r2SCAN meta-GGA predicts that diffusion of the N self-interstitial along the Σ5 (210)[001] symmetric tilt grain boundary in rock-salt TiN (remark: not checked against measurements) has a segregation energy relative to the same defect in bulk TiN (negative = favourable) of -4.13 eV.